DFT results

r²SCAN gives Ba₂Ir₂BGe₂ (C2/m) a unit-cell edge length a of 11.87 Å, a unit-cell parameter b of 4.328 Å and a c of 7.863 Å. vdW-DF gives Sc₃RhCo₂ (P4/mmm) (remark: doubtful) a DOS near E_F (about ±0.2 eV) of 0.409 states/eV per atom. HSE12s predicts that the Au₅Zn₂Al₂ (001) surface (C2/m) (slab thickness = 5.2 Å) has a calculated bandgap energy of 0.00 eV. r²SCAN predicts that the IrCo₂NiGa₄ (101̄0) surface (R3̄m) (slab thickness = 5.9 Å) has an average nearest-neighbor distance of 2.441 Å, a vertical distance between the film's topmost and bottommost nuclei of 4.972 Å and a shortest interatomic distance d_min of 2.305 Å. GGA-PBEsol gives Sn substituting for Si in SrAuSi (P-6m2) (1 in 8) a DOS near E_F (about ±0.4 eV) of 0.552 states/eV per atom. PBEsol+DMFT predicts that Co₅Si (P4/mmm) has a maximum dynamically screened moment of a d shell in the paramagnetic state of 0.996 Bohr magnetons, a max. d-shell μ_inst of 1.674 Bohr magnetons and a quasiparticle mass enhancement 1/Z of 2.454. PBE0 predicts that InGaAlP₃ (Pm) has a calculated maximum gap around the Fermi energy of 2.849 eV and a calculated gap between the highest occupied and lowest unoccupied levels of 2.849 eV. r²SCAN gives the InAlBSb₃ (010) surface (Cm) (slab thickness = 8.3 Å) a calculated bandgap energy of 0.51 eV.